DFT results

DFT-PBEsol predicts that NbTaIn₂O₈ (space group P2) has an average volume per atom of 12.0 Å³/atom.

DFT (r2SCAN) predicts that HgMg₄S₄Te (space group Cm) has an average volume per atom of 24.9 Å³/atom.

DFT (r2SCAN) predicts that CoCu₂Ba₂O₂Se₂ (space group I4/mmm) (remark: doubtful) has an average volume per atom of 18.4 Å³/atom.

PET-OMat-S (machine-learned potential) predicts that Cd₂Cu₂Mg₃P₄ (space group P3̄m1) has an average volume per atom of 17.8 Å³/atom.